[SevenNet-l3i5+D3(BJ) (machine-learned potential)] C2H8CdI2N4Te2 in P21/c: lowest optical phonon at the zone centre (negative if imaginary) = 14.34 cm⁻¹